Simulation summary

tetragonal Cd2PtAg (P4/mmm) by r2SCAN-L (remark: doubtful) -> average Fermi velocity 8.677 10⁵ m/s